Computed values

Crystal  Symmetry  System  Theory  Remark  Surface formation energy [J/m2]
corundum-type In2O3  R-3c  (0001) surface, 14.5 Å film  MACE-MPA-0+D3(BJ) (machine-learned potential)  -  1.47
monoclinic NbMoAs₄  #12  (100) surface plane, 4.2 Å film  PBEsol  doubtful: it includes the strain energy of another functional's geometry  0.78